DFT (PBEsol) gives the (100) surface of K4OBr2 [I4/mmm] (5.1 Å film) a conduction band minimum below the vacuum level of 1.43 eV.
HISS predicts that the (010) surface of WYO$_{4}$ [C2/c] (d$_{slab}$ = 10.9 Å) (remark: doubtful) has a conduction band minimum below the vacuum level of 3.08 eV.
HLE17 gives the (110) surface of BiAgF$_{4}$ [I4$_{1}$md] (d$_{slab}$ = 10.8 Å) a conduction band minimum below the vacuum level of 4.46 eV.
DFT (PBEsol) gives the (100) surface of HgAg$_{2}$SiSe$_{4}$ [I$\bar{4}$2m] (d$_{slab}$ = 5.8 Å) a conduction band minimum below the vacuum level of 4.47 eV.
r2SCAN+D3(BJ)-ATM gives the (010) surface of SrCa2Te3 [Immm] (6.4 Å film) a conduction band minimum below the vacuum level of 2.56 eV.
mTASK predicts that the (11$\bar{2}$0) surface of Al$_{5}$P$_{3}$AsSb [R3m] (d$_{slab}$ = 8.0 Å) has a conduction band minimum below the vacuum level of 3.63 eV.
hybrid DFT (HSE06) gives the (100) surface of Ba2Ag2CoO2Se2 [I4/mmm] (6.0 Å film) (remark: doubtful) a conduction band minimum below the vacuum level of 3.22 eV.
HSEsol predicts that the (11$\bar{2}$0) surface of LuLi$_{2}$KSb$_{2}$ [P$\bar{3}$m1] (d$_{slab}$ = 4.6 Å) has a conduction band minimum below the vacuum level of 2.51 eV.
HSE06+D3 gives a 2D sheet of BSe [Fmm2] (4L) a conduction band minimum below the vacuum level of 2.77 eV.
r2SCAN+rVV10 gives a 2D sheet of FeGeOSe [Pca2$_{1}$] (1-layer-thick film) (remark: not the ground state) a conduction band minimum below the vacuum level of 4.17 eV.
mBEEF gives a (100) thin film of GaInYN$_{3}$ (thickness t ≈ 11 Å (ordered-cell indices)) a conduction band minimum below the vacuum level of 4.35 eV.
hybrid DFT (HSE06) gives the (110) surface of CdMgTe$_{2}$ [Pmc2$_{1}$] (d$_{slab}$ = 7.9 Å) a conduction band minimum below the vacuum level of 3.37 eV.
DFT (r2SCAN) gives a (100) film of BaGaAlTe4 (about 8 Å thick (on the ordered crystal's own axes), with Se for the outermost Te) a conduction band minimum below the vacuum level of 3.32 eV.
HSE12 predicts that the (100) surface of GaCd$_{2}$AgS$_{4}$ [I$\bar{4}$2m] (d$_{slab}$ = 11.5 Å) has a conduction band minimum below the vacuum level of 4.65 eV.
DFT (LDA) predicts that the (10$\bar{1}$0) surface of 4H-SiC (H-passivated thin film, t = 10.7 Å) has a conduction band minimum below the vacuum level of 2.63 eV.
HSEsol predicts that the (100) surface of Al$_{2}$In$_{3}$Sb$_{5}$ [Imm2] (d$_{slab}$ = 4.5 Å) has a conduction band minimum below the vacuum level of 3.61 eV.